| crystal | space group | case | functional | result |
|---|---|---|---|---|
| Ni3Pd3AgBi | Amm2 | spins ferromagnetic | HSE06 | density of states within about 0.4 eV of the Fermi level 0.308 states/eV per atom; spin polarisation near the Fermi level -4.28 %; largest spin moment on one atom 0.971 μB |
| V2W4C3N3 | P3m1 | on the lattice of Nb2W4C3N3 | r2SCAN | density of states within about 0.4 eV of the Fermi level 0.310 states/eV per atom; shear modulus (Hill average) 199.5 GPa; Young's modulus (Hill average) 476.8 GPa; elastic constant C11 541.0 GPa; elastic constant C12 124.8 GPa; elastic constant C13 91.02 GPa |
| NbMo₂SiC₄ | P3m1 | ordering with P3m1 symmetry, 10% of pairs unlike | HSE06 | density of states within about 0.4 eV of the Fermi level 0.358 states/eV per atom |
| 4Hc-TaSe₂ | - | shear strain of +6.75% between the [11-20] and [0001] directions | r2SCAN+rVV10 | density of states within about 0.4 eV of the Fermi level 0.638 states/eV per atom |
| ZrSn₃Se₆Te₂ | P3m1 | - | r2SCAN+rVV10 | density of states within about 0.4 eV of the Fermi level 0.192 states/eV per atom |
| Nb3Co4Ge4 | Immm | - | r2SCAN | density of states within about 0.4 eV of the Fermi level 0.623 states/eV per atom |
| NbCu2CoAl2 | Pmma | +2% uniaxial strain along [010], other dimensions held | r2SCAN | density of states within about 0.4 eV of the Fermi level 0.555 states/eV per atom; energy relative to the unstrained cell 3.464 meV/atom; uniaxial stress, positive in tension 3.833 GPa |
| Mn₃CoNi₁₂ | P4/mmm | - | PBEsol | density of states within about 0.4 eV of the Fermi level 1.159 states/eV per atom; spin polarisation near the Fermi level -15.75 %; largest spin moment on one atom 3.163 μB |
| NiGe₂ | Cmce | under biaxial strain of +2% in the (010) plane, other dimensions fixed | r2SCAN | density of states within about 0.4 eV of the Fermi level 0.369 states/eV per atom; mean in-plane stress, positive in tension 5.325 GPa |
| CuCo₂Al₃ | I4/mmm | shear strain of +2.25% between the [100] and [001] directions | LDA | density of states within about 0.4 eV of the Fermi level 0.512 states/eV per atom |
| HfNbSnS6 | P-31c | - | rev-vdW-DF2 | density of states within about 0.4 eV of the Fermi level 0.251 states/eV per atom |
| NiAg₈In₅ | Amm2 | - | SOGGA | density of states within about 0.4 eV of the Fermi level 0.333 states/eV per atom |
| Ni₉AuSn₂ | P-3m1 | - | AM05 | density of states within about 0.4 eV of the Fermi level 1.288 states/eV per atom |
| ordered Y₂Si₀.₅Ge₀.₅Te | P2/m | - | MS-PBEl | density of states within about 0.4 eV of the Fermi level 0.195 states/eV per atom |
| Ti3Ru4Ni2Al3 | P-3m1 | P-3m1 order with 33% unlike pairs | r2SCAN | density of states within about 0.4 eV of the Fermi level 0.336 states/eV per atom; spin polarisation near the Fermi level 19.90 %; largest spin moment on one atom 0.426 μB; energy relative to the P-3m1 order with 67% unlike pairs -7.943 meV/atom |
| Ir₃CuAl₄ | I4/mmm | ordering with I4/mmm symmetry, 50% of pairs unlike | HSEsol | density of states within about 0.4 eV of the Fermi level 0.198 states/eV per atom |